First-principles data

rev-vdW-DF2 run on hydroxylated α-cristobalite SiO2(101) (single silanols, 4.9 OH/nm²), band of the umbrella of CH3 bonded to Si (2 modes per cell) at the reacting site after the step O-H* + SiMe3(OMe) → O-SiMe2(OMe)* + CH4, 1.6 nm² per periodic cell (remark: such values missed their lab check in r2SCAN+rVV10; the product may have lower forms) finished: intensity-weighted mean harmonic frequency = 1251 cm-1